First-principles data

HISS predicts that V_O–2F complex near the interface of a-SiO₂ on a-InGaZnO₄ (1.6 Å from interface 1 on the amorphous SiO₂ side) (remark: one site in one model; not checked against measurements) has a binding energy of 2 F relative to free atoms (positive = bound), in charge state 0 before and after of 10.34 eV, an Eb relative to 2 free F atoms (positive if bound), EF at the VBM of a-InGaZnO₄ of 2.77 eV, an EB (positive = exothermic binding) from 2 atomic F, midgap EF in a-InGaZnO₄ of 6.32 eV and an energy released on binding 2 free F atoms, for EF = E_CBM of amorphous InGaZnO₄ of 9.87 eV.
HISS gives V_O–2F complex near the interface of a-Al₂O₃ on a-InGaZn₄O₇ (0.1 Å from interface 1 on the amorphous Al₂O₃ side) (remark: one site in one model; a nearby site is lower; a lower state of another sort isn't counted; a lower structure may be missing; not checked against measurements) an Eb relative to 2 free F atoms (positive if bound), EF at the VBM of a-InGaZn₄O₇ of 4.77 eV and an EB (positive = exothermic binding) from 2 atomic F, midgap EF in a-InGaZn₄O₇ of 8.17 eV.
DFT-r2SCAN predicts that V_O–2F complex near the interface of a-HfO₂ on a-InGa₃Zn₂O₈ (2.5 Å from interface 1 on the amorphous InGa₃Zn₂O₈ side) (remark: one site in one model; not checked against measurements) has a binding energy of 2 F relative to free atoms (positive = bound), in charge state 0 before and after of 9.15 eV.